DFT results

With transition-state theory on r2SCAN+rVV10, we obtain for the reaction Hf(NMe2)4 → HfC8H24N4(H)* (in which the surface's O-H bond parts, with what it took from the surface in brackets; Hf(NMe2)4 = tetrakis(dimethylamido)hafnium) at a full inhibitor layer of imidazole (bound by imidazole + OH* → C3H3N2* + H2O; 3.3 per nm²), less one molecule per cell, on amorphous HfO2 with 6.7 OH per nm² (1.19 nm² cell, gas at 10 Pa) (remark: not checked against measurements; from a constrained structure, not a true saddle; one patch of a glass that a learned potential made; with estimated vibrations) a log10 of the frequency factor for reaction of the adsorbed molecule in s⁻¹ at 250 °C of 9.9 and a log10 of the surface reaction rate constant relative to the adsorbed state, k in s⁻¹, T = 250 °C of 12.9.
Calculations on a full inhibitor layer of 1,3-diisopropylimidazol-2-ylidene (bound by IiPr → C9H15N2* + ½ H2) on TiN (100), bare (grafting density 1.7 molecules/nm², 1.78 nm² simulation cell) with r2SCAN+rVV10 (remark: its electronic state is in doubt) yield a maximum pinhole diameter after loss of the most weakly bound molecule of 4.5 Å, a van der Waals footprint of the molecules as a fraction of the surface area of 0.84, a largest gap diameter of 2.7 Å and a mean height of the topmost atoms of the molecules above the surface of 5.4 Å.
Calculations on the reaction HfCp(NMe2)3 → C11H22HfN3* + H* (by C-H scission; HfCp(NMe2)3 = (cyclopentadienyl)tris(dimethylamido)hafnium) at a full inhibitor layer of benzenethiol (bound by PhSH → C6H5S* + ½ H2; 1.9 per nm²), less one molecule per cell, on pristine Ru(0001) (1.57 nm² supercell, gas pressure 10 Pa) with transition-state theory on rev-vdW-DF2//r2SCAN+rVV10 (remark: not checked against measurements; an unconfirmed saddle; assumes that the H is carried off; the inhibitors move aside, over an unknown barrier; with estimated vibrations) yield a log10 of net reaction events per site per second at 150 °C, disregarding competing reactions of 4.1, a log10 of net reaction events per site per second at 250 °C, disregarding competing reactions of 4.0 and a log10 of net reaction events per site per second at 350 °C, disregarding competing reactions of 2.9.
Calculations on (1-ethyl-1,4-cyclohexadiene)(ethylbenzene)ruthenium adsorbed on amorphous SiO2 with 4.1 F per nm² (1.45 nm² cell) with transition-state theory on ωB97M-V//r2SCAN+rVV10 (remark: not checked against measurements; crowded by its periodic images; one patch of a glass that a learned potential made; the slab has a lower form) yield an Arrhenius parameter E_a of molecular desorption at 250 °C of 0.80 eV, a base-10 logarithm of the rate constant for desorption of the intact molecule in s⁻¹ at 150 °C of 8.6, a base-10 logarithm of the rate constant for desorption of the intact molecule in s⁻¹ at 250 °C of 10.4, a base-10 logarithm of the rate constant for desorption of the intact molecule in s⁻¹ at 350 °C of 11.7 and a base-10 logarithm of the rate constant for desorption of the intact molecule in s⁻¹ at 450 °C of 12.5.
With transition-state theory on r2SCAN+rVV10, we obtain for the reaction [C6H5N]H* + AlMe2(OiPr) → [C6H5N]AlMe(OiPr)* + CH4 (AlMe2(OiPr) = isopropoxodimethylaluminium) at a full inhibitor layer of aniline (bound by aniline → C6H6N* + ½ H2; 2.7 per nm²) on pristine W(110) (1.48 nm² supercell, gas pressure 10 Pa) (remark: not checked against measurements; with estimated vibrations) an Arrhenius activation energy at 250 °C, relative to the adsorbed state of 1.28 eV, a log10 of the frequency factor for reaction of the adsorbed molecule in s⁻¹ at 250 °C of 13.1, a log10 of the surface reaction rate constant relative to the adsorbed state, k in s⁻¹, T = 250 °C of 0.7, a log10 k_r (reverse reaction, k_r in s⁻¹) at 250 °C of -0.1 and a log10 of the probability of reaction per gas-surface collision at 250 °C of -6.0.